{"formula": "InGaB2P4", "sg": "C2", "case": "Amm2 order", "xc": "HSE06 hybrid DFT", "volume [Å³/atom]": 16.7}
{"formula": "ErCoC", "sg": "P42/mmc", "case": "+0.8% uniaxial strain along [100]", "xc": "HSE06 hybrid DFT", "net moment [μB/atom]": 1.57}
{"formula": "TaRuCo₂", "sg": "P4/mmm", "case": "+1.2% uniaxial deformation along [100]", "xc": "DFT-LDA", "density of states within about 0.2 eV of the Fermi level [states/eV per atom]": 0.996, "mean Fermi velocity [10⁵ m/s]": 3.327, "energy relative to the unstrained cell [meV/atom]": 1.323, "uniaxial stress, positive in tension [GPa]": 2.883}
{"formula": "ZrNi₄Sb", "sg": "F4̄3m", "case": "(001) biaxial strain, ε = +1.2%", "xc": "PET-OMat-S (machine-learned potential)", "energy relative to the unstrained cell [meV/atom]": 1.351, "mean in-plane stress, positive in tension [GPa]": 1.339}